Simulation summary

Task: estimate the MACE-MPA-0 (machine-learned potential) result for Fe3Cu3Sb2 (P-4m2).
Answer: arithmetic mean of the Voigt and Reuss shear moduli 46.16 GPa, Hill Young's modulus E_H 121.9 GPa, C11 163.2 GPa, C12 96.28 GPa, C13 83.67 GPa and C33 163.8 GPa

Q: What does MACE-MPA-0 (machine-learned potential) give for BaPaO3 (Pm-3m)?
A: The arithmetic mean of the Voigt and Reuss shear moduli is 51.60 GPa, the Hill Young's modulus E_H is 132.8 GPa, the C11 is 193.3 GPa, the C12 is 58.76 GPa, the C44 is 43.17 GPa and the ν_VRH is 0.286.

Task: estimate the SevenNet-l3i5 (machine-learned potential) result for BaCaSn2O6 (P4/mmm).
Answer: arithmetic mean of the Voigt and Reuss shear moduli 81.04 GPa, Hill Young's modulus E_H 204.5 GPa, C11 269.6 GPa, C12 86.27 GPa, C13 76.28 GPa and C33 272.6 GPa

Q: What does r2SCAN meta-GGA give for Na3BiO4 (I-42m)?
A: The arithmetic mean of the Voigt and Reuss shear moduli is 13.83 GPa, the Hill Young's modulus E_H is 37.70 GPa, the C11 is 52.85 GPa, the C12 is 42.18 GPa and the C13 is 41.97 GPa.

Q: What does MACE-MPA-0 (machine-learned potential) give for Au2Cu2InBi (I4mm)?
A: The arithmetic mean of the Voigt and Reuss shear moduli is 18.80 GPa, the Hill Young's modulus E_H is 52.07 GPa, the C11 is 95.12 GPa, the C12 is 57.28 GPa, the C13 is 68.07 GPa and the C33 is 104.4 GPa.

Q: What does SevenNet-l3i5 (machine-learned potential) give for Ni4AgCuSn2 (P4/mmm) (remark: doubtful: it relaxed to a cell whose proportions differ from the given one's by over 8%)?
A: The arithmetic mean of the Voigt and Reuss shear moduli is 34.65 GPa, the Hill Young's modulus E_H is 95.99 GPa, the C11 is 189.1 GPa, the C12 is 96.08 GPa, the C13 is 131.5 GPa and the C33 is 156.1 GPa.

Q: What does MACE-MPA-0 (machine-learned potential) give for Co7Si4 (P-6m2)?
A: The arithmetic mean of the Voigt and Reuss shear moduli is 73.58 GPa, the Hill Young's modulus E_H is 198.2 GPa, the C11 is 355.9 GPa, the C12 is 205.5 GPa, the C13 is 132.4 GPa and the C33 is 310.0 GPa.

Q: What does PET-OMat-S (machine-learned potential) give for Zn2Ga2C3 (R3m)?
A: The arithmetic mean of the Voigt and Reuss shear moduli is 42.05 GPa, the Hill Young's modulus E_H is 113.2 GPa, the C11 is 184.1 GPa, the C12 is 111.7 GPa, the C13 is 84.67 GPa and the C33 is 178.0 GPa.